Computed values

r2SCAN run on Co diffusion along the Σ7 (21-30)[0001] symmetric tilt grain boundary in hcp Ru (remark: this method missed its lab check) finished: migration barrier of the pair of substitutional Co and a vacancy on Ru sites (along [0001]) = 1.91 eV, migration barrier of the pair of substitutional Co and a vacancy on Ru sites (along [4-510]) = 2.67 eV